Calculated properties

At the MACE-MPA-0 (machine-learned potential) level, PtPd$_{5}$ScMg in I2$_{1}$2$_{1}$2$_{1}$ shows a G$_{Hill}$ of 49.01 GPa, a VRH-averaged elastic modulus E of 130.3 GPa, a maximum zone-centre phonon frequency ω$_{max}$ of the modelled cell of 240.5 cm⁻¹, an alloy formation enthalpy from the P4/mmm parent compounds MgScPd$_{6}$ and MgScPt$_{6}$ of -7.199 meV per atom, a Poisson's ratio from the Hill-averaged bulk and shear moduli of 0.330 and an aggregate compressional wave velocity V$_{P}$ of 4.337 km s⁻¹.

At the PET-OMat-S (machine-learned potential) level, CrMo$_{8}$ in I4/mmm shows a G$_{Hill}$ of 108.0 GPa, a VRH-averaged elastic modulus E of 282.1 GPa, a c$_{11}$ of 426.4 GPa, a c$_{12}$ of 152.2 GPa, a c$_{13}$ of 150.5 GPa and a c$_{33}$ of 427.4 GPa.

According to MACE-MPA-0 (machine-learned potential), TlK$_{2}$PO$_{4}$ in Imm2 has a G$_{Hill}$ of 11.71 GPa, a VRH-averaged elastic modulus E of 31.33 GPa, a Poisson's ratio from the Hill-averaged bulk and shear moduli of 0.337, an aggregate compressional wave velocity V$_{P}$ of 3.330 km s⁻¹, a S-wave velocity of the polycrystalline material of 1.650 km s⁻¹ and an elastic Debye temperature θ$_{D}$ of 209.5 K.

At the PET-OMat-S (machine-learned potential) level, AgCuIn2Te4 in I-42m shows a G$_{Hill}$ of 15.39 GPa, a VRH-averaged elastic modulus E of 40.90 GPa, a c$_{11}$ of 52.76 GPa, a c$_{12}$ of 34.23 GPa, a c$_{13}$ of 33.35 GPa and a c$_{33}$ of 50.88 GPa.

At the Stillinger-Weber (force field) level, Cd2Hg4S5Te in P3 shows a G$_{Hill}$ of 26.50 GPa, a VRH-averaged elastic modulus E of 69.49 GPa, a c$_{11}$ of 98.05 GPa, a c$_{12}$ of 44.08 GPa, a c$_{13}$ of 40.78 GPa and a c$_{33}$ of 104.3 GPa.

At the MACE-MPA-0 (machine-learned potential) level, Al$_{6}$Zn$_{2}$Ni in P$\bar{6}$2m shows a G$_{Hill}$ of 25.44 GPa, a VRH-averaged elastic modulus E of 68.77 GPa, a c$_{11}$ of 131.6 GPa, a c$_{12}$ of 58.98 GPa, a c$_{13}$ of 68.72 GPa and a c$_{33}$ of 74.32 GPa.

According to SevenNet-l3i5 (machine-learned potential), Ni$_{3}$Co$_{3}$V in P6$_{3}$/m has a G$_{Hill}$ of 61.15 GPa, a VRH-averaged elastic modulus E of 166.2 GPa, a c$_{11}$ of 293.4 GPa, a c$_{12}$ of 167.7 GPa, a c$_{13}$ of 130.2 GPa and a c$_{33}$ of 324.7 GPa.

At the SevenNet-0 (machine-learned potential) level, Ni2CuIn2 in P3m1 shows a G$_{Hill}$ of 28.16 GPa, a VRH-averaged elastic modulus E of 78.12 GPa, a c$_{11}$ of 147.1 GPa, a c$_{12}$ of 105.0 GPa, a c$_{13}$ of 84.40 GPa and a c$_{33}$ of 199.9 GPa.

According to PET-OMat-S (machine-learned potential), Sn$_{3}$CuAuCo in P$\bar{3}$m1 has a G$_{Hill}$ of 30.59 GPa, a VRH-averaged elastic modulus E of 82.16 GPa, a c$_{11}$ of 116.0 GPa, a c$_{12}$ of 75.86 GPa, a c$_{13}$ of 63.74 GPa and a c$_{33}$ of 148.6 GPa.

According to PET-OMat-S (machine-learned potential), AlPd$_{6}$Ti$_{5}$ in Immm has a G$_{Hill}$ of 37.77 GPa, a VRH-averaged elastic modulus E of 104.2 GPa, a maximum zone-centre phonon frequency ω$_{max}$ of the modelled cell of 298.2 cm⁻¹, a Poisson's ratio from the Hill-averaged bulk and shear moduli of 0.380, an aggregate compressional wave velocity V$_{P}$ of 4.912 km s⁻¹ and a S-wave velocity of the polycrystalline material of 2.160 km s⁻¹.

According to PET-OMAD-S (machine-learned potential), InAu$_{4}$Sc$_{2}$Mg in R$\bar{3}$m has a G$_{Hill}$ of 34.71 GPa, a VRH-averaged elastic modulus E of 93.83 GPa, a c$_{11}$ of 168.5 GPa, a c$_{12}$ of 82.58 GPa, a c$_{13}$ of 68.73 GPa and a c$_{33}$ of 172.7 GPa.

At the PET-OMat-S (machine-learned potential) level, AlAgCo$_{2}$ in P$\bar{6}$m2 shows a G$_{Hill}$ of 53.04 GPa, a VRH-averaged elastic modulus E of 139.9 GPa, a c$_{11}$ of 208.0 GPa, a c$_{12}$ of 116.3 GPa, a c$_{13}$ of 70.94 GPa and a c$_{33}$ of 228.7 GPa.

According to PET-OMat-S (machine-learned potential), wolframite-type MgMoO4 in P2/c has a G$_{Hill}$ of 42.95 GPa, a VRH-averaged elastic modulus E of 115.7 GPa and a Poisson's ratio from the Hill-averaged bulk and shear moduli of 0.347.

According to PET-OMAD-S (machine-learned potential), Mg3Au4Zn in P4/mmm has a G$_{Hill}$ of 30.71 GPa, a VRH-averaged elastic modulus E of 83.08 GPa, a c$_{11}$ of 111.1 GPa, a c$_{12}$ of 86.39 GPa, a c$_{13}$ of 85.10 GPa and a c$_{33}$ of 110.0 GPa.

According to PET-OMAD-S (machine-learned potential), Ir$_{2}$Mo$_{5}$VZr$_{4}$ in Amm2 has a G$_{Hill}$ of 60.14 GPa, a VRH-averaged elastic modulus E of 163.2 GPa, a maximum zone-centre phonon frequency ω$_{max}$ of the modelled cell of 315.7 cm⁻¹, an alloy formation enthalpy from the P63/mmc parent compounds Zr$_{2}$V$_{3}$Ir and Zr$_{2}$Mo$_{3}$Ir of -12.91 meV per atom, a Poisson's ratio from the Hill-averaged bulk and shear moduli of 0.357 and an aggregate compressional wave velocity V$_{P}$ of 5.104 km s⁻¹.

At the PET-OMAD-S (machine-learned potential) level, Ga$_{5}$PNAs$_{2}$Sb in Cm shows a G$_{Hill}$ of 40.11 GPa, a VRH-averaged elastic modulus E of 101.9 GPa, a maximum zone-centre phonon frequency ω$_{max}$ of the modelled cell of 554.6 cm⁻¹, an alloy formation enthalpy from the Cm parent compounds Ga$_{5}$N$_{2}$As$_{2}$Sb and Ga$_{5}$P$_{2}$As$_{2}$Sb of 2.575 meV per atom, a Poisson's ratio from the Hill-averaged bulk and shear moduli of 0.270 and an aggregate compressional wave velocity V$_{P}$ of 4.840 km s⁻¹.

At the GGA-PBEsol level, Zn$_{2}$Pd$_{2}$Ba in Fmmm (remark: doubtful: the cells may differ in a second way, such as a distortion that only some of them made, so their differences needn't come from the stated change) shows a G$_{Hill}$ of 15.39 GPa and a VRH-averaged elastic modulus E of 42.72 GPa.

At the SevenNet-l3i5 (machine-learned potential) level, Ag$_{2}$BaSiSe$_{2}$Te$_{2}$ in C2 shows a G$_{Hill}$ of 9.96 GPa, a VRH-averaged elastic modulus E of 26.56 GPa, a Poisson's ratio from the Hill-averaged bulk and shear moduli of 0.334, an aggregate compressional wave velocity V$_{P}$ of 2.687 km s⁻¹, a S-wave velocity of the polycrystalline material of 1.342 km s⁻¹ and an elastic Debye temperature θ$_{D}$ of 144.5 K.

At the r²SCAN level, FeLa$_{2}$Ge$_{4}$ in Amm2 (remark: doubtful) shows a G$_{Hill}$ of 46.36 GPa, a VRH-averaged elastic modulus E of 114.7 GPa, a Poisson's ratio from the Hill-averaged bulk and shear moduli of 0.237, an aggregate compressional wave velocity V$_{P}$ of 4.516 km s⁻¹, a S-wave velocity of the polycrystalline material of 2.650 km s⁻¹ and an elastic Debye temperature θ$_{D}$ of 310.1 K.

At the PET-OMat-S (machine-learned potential) level, Ti3MoC4 in C2/m shows a G$_{Hill}$ of 183.3 GPa, a VRH-averaged elastic modulus E of 449.5 GPa, a Poisson's ratio from the Hill-averaged bulk and shear moduli of 0.226, an aggregate compressional wave velocity V$_{P}$ of 9.394 km s⁻¹, a S-wave velocity of the polycrystalline material of 5.590 km s⁻¹ and an elastic Debye temperature θ$_{D}$ of 850.3 K.

According to PET-OMat-S (machine-learned potential), SnMgCd$_{8}$S$_{2}$Te$_{4}$Se$_{4}$ in P2/m has a G$_{Hill}$ of 23.28 GPa, a VRH-averaged elastic modulus E of 59.65 GPa, a maximum zone-centre phonon frequency ω$_{max}$ of the modelled cell of 216.9 cm⁻¹, a Poisson's ratio from the Hill-averaged bulk and shear moduli of 0.281, an aggregate compressional wave velocity V$_{P}$ of 3.485 km s⁻¹ and a S-wave velocity of the polycrystalline material of 1.923 km s⁻¹.

According to EAM (force field), Cu$_{4}$AgCo$_{2}$ in R3m has a G$_{Hill}$ of 34.90 GPa, a VRH-averaged elastic modulus E of 95.81 GPa, a c$_{11}$ of 183.7 GPa, a c$_{12}$ of 98.39 GPa, a c$_{13}$ of 83.04 GPa and a c$_{33}$ of 236.8 GPa.

According to PET-OMat-S (machine-learned potential), MgMnIn4Se7S in Cm has a G$_{Hill}$ of 17.40 GPa, a VRH-averaged elastic modulus E of 46.87 GPa, a maximum zone-centre phonon frequency ω$_{max}$ of the modelled cell of 264.9 cm⁻¹, an alloy formation enthalpy from the R3m parent compounds MgMnIn$_{4}$S$_{8}$ and MgMnIn$_{4}$Se$_{8}$ of 8.217 meV per atom, a Poisson's ratio from the Hill-averaged bulk and shear moduli of 0.347 and an aggregate compressional wave velocity V$_{P}$ of 3.815 km s⁻¹.

According to PET-OMAD-S (machine-learned potential), Cu3SbTe2Se2 in C2 has a G$_{Hill}$ of 17.05 GPa, a VRH-averaged elastic modulus E of 46.70 GPa, a maximum zone-centre phonon frequency ω$_{max}$ of the modelled cell of 212.0 cm⁻¹, an alloy formation enthalpy from the I$\bar{4}$2m parent compounds Cu$_{3}$SbSe$_{4}$ and Cu$_{3}$SbTe$_{4}$ of 1.752 meV per atom, a Poisson's ratio from the Hill-averaged bulk and shear moduli of 0.370 and an aggregate compressional wave velocity V$_{P}$ of 3.670 km s⁻¹.

According to r²SCAN, BiSrO$_{3}$ in R$\bar{3}$ has a G$_{Hill}$ of 38.18 GPa, a VRH-averaged elastic modulus E of 103.0 GPa, a c$_{11}$ of 209.1 GPa, a c$_{12}$ of 100.5 GPa, a c$_{13}$ of 68.87 GPa and a c$_{33}$ of 151.6 GPa.

At the PET-OMat-S (machine-learned potential) level, RhAg6Au2 in Immm shows a G$_{Hill}$ of 27.38 GPa, a VRH-averaged elastic modulus E of 75.58 GPa, a maximum zone-centre phonon frequency ω$_{max}$ of the modelled cell of 151.9 cm⁻¹, an alloy formation enthalpy from the I4/mmm parent compounds RhAu$_{8}$ and RhAg$_{8}$ of -31.91 meV per atom, a Poisson's ratio from the Hill-averaged bulk and shear moduli of 0.380 and an aggregate compressional wave velocity V$_{P}$ of 3.413 km s⁻¹.

According to MACE-MPA-0 (machine-learned potential), Zr$_{8}$N$_{2}$O in C2/m has a G$_{Hill}$ of 64.19 GPa, a VRH-averaged elastic modulus E of 166.5 GPa, a Poisson's ratio from the Hill-averaged bulk and shear moduli of 0.297, an aggregate compressional wave velocity V$_{P}$ of 5.788 km s⁻¹, a S-wave velocity of the polycrystalline material of 3.111 km s⁻¹ and an elastic Debye temperature θ$_{D}$ of 397.5 K.

According to MACE-MPA-0 (machine-learned potential), Rb2CdNiF6 in Fm-3m (remark: not the ground state) has a G$_{Hill}$ of 30.73 GPa, a VRH-averaged elastic modulus E of 77.69 GPa, a c$_{11}$ of 101.6 GPa, a c$_{12}$ of 31.46 GPa, a c$_{44}$ of 28.14 GPa and a Poisson's ratio from the Hill-averaged bulk and shear moduli of 0.264.

At the rVV10 level, LaH$_{2}$I in P$\bar{3}$m1 shows a G$_{Hill}$ of 19.59 GPa, a VRH-averaged elastic modulus E of 49.48 GPa, a c$_{11}$ of 96.39 GPa and a c$_{12}$ of 27.16 GPa.

At the PET-OMat-S (machine-learned potential) level, MgAs4 in P21/c shows a G$_{Hill}$ of 25.88 GPa, a VRH-averaged elastic modulus E of 64.76 GPa, a maximum zone-centre phonon frequency ω$_{max}$ of the modelled cell of 276.5 cm⁻¹, a Poisson's ratio from the Hill-averaged bulk and shear moduli of 0.251, an aggregate compressional wave velocity V$_{P}$ of 4.172 km s⁻¹ and a S-wave velocity of the polycrystalline material of 2.405 km s⁻¹.

At the PET-OMAD-S (machine-learned potential) level, AlGaScP$_{3}$ in C222 shows a G$_{Hill}$ of 19.99 GPa, a VRH-averaged elastic modulus E of 55.11 GPa, a maximum zone-centre phonon frequency ω$_{max}$ of the modelled cell of 395.2 cm⁻¹, an alloy formation enthalpy from the C222 parent compounds Ga$_{2}$AlP$_{3}$ and Sc$_{2}$AlP$_{3}$ of 39.53 meV per atom, a Poisson's ratio from the Hill-averaged bulk and shear moduli of 0.378 and an aggregate compressional wave velocity V$_{P}$ of 5.883 km s⁻¹.

At the EAM (force field) level, AlNi$_{6}$Ti$_{5}$ in Immm (remark: doubtful: it relaxed to a cell whose proportions differ from the given one's by over 8%) shows a G$_{Hill}$ of 35.16 GPa, a VRH-averaged elastic modulus E of 96.09 GPa, a Poisson's ratio from the Hill-averaged bulk and shear moduli of 0.367, an aggregate compressional wave velocity V$_{P}$ of 5.242 km s⁻¹, a S-wave velocity of the polycrystalline material of 2.406 km s⁻¹ and an elastic Debye temperature θ$_{D}$ of 334.2 K.